DFT results

MoSc<sub>2</sub>O<sub>6</sub> (P321)
functional: r²SCAN
calculated band-gap energy: 2.68 eV

In<sub>8</sub>CuAs<sub>7</sub>S<sub>32</sub> (I-4)
functional: HSE
calculated band-gap energy: 1.00 eV

Sc<sub>4</sub>GeTe<sub>3</sub> (Cmmm)
functional: r²SCAN
calculated band-gap energy: 0.00 eV

Pt<sub>5</sub>Ir (C2/m)
functional: r²SCAN
calculated band-gap energy: 0.00 eV

Sr<sub>2</sub>BaO<sub>3</sub> (P-3m1)
functional: PBE0
calculated band-gap energy: 4.90 eV

Rb2TaNiSe4 (C2/c)
functional: HSE
calculated band-gap energy: 2.42 eV

Cd<sub>8</sub>HgMg<sub>7</sub>Te<sub>8</sub>Se<sub>8</sub> (P1)
functional: HSEsol
calculated band-gap energy: 1.51 eV

Sr16Al24O48Se3Cl (F-43m)
functional: r²SCAN
calculated band-gap energy: 0.00 eV

Zn<sub>7</sub>RuSm<sub>16</sub>Sb<sub>32</sub> (I-42m)
functional: r2SCAN+rVV10
remark: 4f levels left out
calculated band-gap energy: 0.00 eV

ZnAs<sub>2</sub> (zinc diarsenide) (P4<sub>3</sub>2<sub>1</sub>2)
functional: HSE
calculated band-gap energy: 1.73 eV
experiment: ZnAs2 (P21/c): band gap = 0.92 eV

Ga<sub>15</sub>PdGe<sub>4</sub>Sb<sub>8</sub>Te<sub>4</sub> (Cm)
functional: r2SCAN+rVV10
calculated band-gap energy: 0.00 eV

CrSi<sub>17</sub>N<sub>24</sub> (Pm)
functional: HSE
calculated band-gap energy: 2.87 eV

BaGeO<sub>3</sub> (barium germanate) (P2<sub>1</sub>/c)
functional: DD-r2SCANH with spin-orbit coupling
calculated band-gap energy: 6.93 eV

FeCH<sub>3</sub>PO<sub>3</sub>·H<sub>2</sub>O (P2<sub>1</sub>)
functional: HSE
calculated band-gap energy: 4.11 eV

ZrSiO4 (I41/amd)
functional: an optimally tuned hybrid with spin-orbit coupling
calculated band-gap energy: 7.62 eV
experiment: band gap = 6.5 eV (body-centred tetragonal, approximate experimental value)

AuK<sub>3</sub>Ge<sub>4</sub> (Pmmn)
functional: HSE
calculated band-gap energy: 1.17 eV